Computed values

r²SCAN predicts that LaFe2SiB [I4mm] has a La 5d orbital occupancy per atom of 2.2, an occupied La 5d band center relative to the Fermi level of -2.66 eV, a La 4f orbital occupancy per atom of 0.2, an occupied La 4f band center relative to the Fermi level of -1.82 eV, a Fe 3d orbital occupancy per atom of 6.8 and an occupied Fe 3d band center relative to the Fermi level of -2.59 eV.
r²SCAN gives ordered Mg0.5Zn1.5Rh [P2_1/m] a Rh 4d orbital occupancy per atom of 8.9, an occupied Rh 4d band center relative to the Fermi level of -2.11 eV, a Zn 3d orbital occupancy per atom of 10 and an occupied Zn 3d band center relative to the Fermi level of -7.18 eV.
r²SCAN gives LaAg2PuO2Se2 [P4mm] an Ag 4d orbital occupancy per atom of 9.8, a silver 4d band centre (filled states only, valence band top at zero) of -4.72 eV, a La 5d orbital occupancy per atom of 1.3, a lanthanum 5d band centre (filled states only, valence band top at zero) of -4.37 eV, a La 4f orbital occupancy per atom of 0.2 and a lanthanum 4f band centre (filled states only, valence band top at zero) of -3.41 eV.
r2SCAN+U predicts that Sr2MnUO6 [P21/c] has an O 2p orbital occupancy per atom of 4.9 and an oxygen 2p band centre (filled states only, valence band top at zero) of -3.25 eV.
r²SCAN gives Sc2Ir3Zn intermetallic [P-3m1] a Sc 3d orbital occupancy per atom of 1.9, an occupied Sc 3d band center relative to the Fermi level of -2.80 eV, an Ir 5d orbital occupancy per atom of 8.2, an occupied Ir 5d band center relative to the Fermi level of -2.61 eV, a Zn 3d orbital occupancy per atom of 10 and an occupied Zn 3d band center relative to the Fermi level of -6.91 eV.
r²SCAN gives Li3SmDy2Se6 [C2/m] a Sm 5d orbital occupancy per atom of 1.9, a Dy 5d orbital occupancy per atom of 1.8, a Se 4p orbital occupancy per atom of 4.9 and a selenium 4p band centre (filled states only, valence band top at zero) of -1.85 eV.
r²SCAN gives nickel tin arsenide (Ni2SnAs) [Pmmn] an As 4s orbital occupancy per atom of 1.7, an occupied As 4s band center relative to the Fermi level of -11.78 eV, an As 4p orbital occupancy per atom of 3.7 and an occupied As 4p band center relative to the Fermi level of -4.31 eV.
r²SCAN predicts that Sc5Cu4In intermetallic [P4/mmm] has a Sc 3d orbital occupancy per atom of 1.9, an occupied Sc 3d band center relative to the Fermi level of -1.87 eV, a Cu 3d orbital occupancy per atom of 9.7, an occupied Cu 3d band center relative to the Fermi level of -3.36 eV, an In 5s orbital occupancy per atom of 1.2 and an occupied In 5s band center relative to the Fermi level of -5.96 eV.
r²SCAN gives K2NaAsO4 [P2_1/m] a K 3p orbital occupancy per atom of 6.0, a potassium 3p band centre (filled states only, valence band top at zero) of -11.62 eV, an As 4s orbital occupancy per atom of 0.5, an arsenic 4s band centre (filled states only, valence band top at zero) of -7.23 eV, an As 4p orbital occupancy per atom of 1.2 and an arsenic 4p band centre (filled states only, valence band top at zero) of -3.75 eV.
r2SCAN+rVV10 predicts that C6H15NO8 [P21] has a C 2p orbital occupancy per atom of 2.4, a carbon 2p band centre (filled states only, valence band top at zero) of -5.24 eV, a H 1s orbital occupancy per atom of 0.5, a hydrogen 1s band centre (filled states only, valence band top at zero) of -5.83 eV, an O 2p orbital occupancy per atom of 4.8 and an oxygen 2p band centre (filled states only, valence band top at zero) of -3.35 eV.
r²SCAN gives Ac3WO6Cl3 [P6_3/m] an Ac 6d orbital occupancy per atom of 1.1, an actinium 6d band centre (filled states only, valence band top at zero) of -2.45 eV, an Ac 5f orbital occupancy per atom of 0.4, an actinium 5f band centre (filled states only, valence band top at zero) of -1.86 eV, a W 5d orbital occupancy per atom of 3.0 and a tungsten 5d band centre (filled states only, valence band top at zero) of -4.03 eV.
r2SCAN+rVV10 predicts that Cu3AsTe4 [Pmn2_1] has a Cu 3d orbital occupancy per atom of 9.8, an occupied Cu 3d band center relative to the Fermi level of -2.79 eV, an As 4s orbital occupancy per atom of 1.8, an occupied As 4s band center relative to the Fermi level of -12.01 eV, an As 4p orbital occupancy per atom of 3.1 and an occupied As 4p band center relative to the Fermi level of -4.67 eV.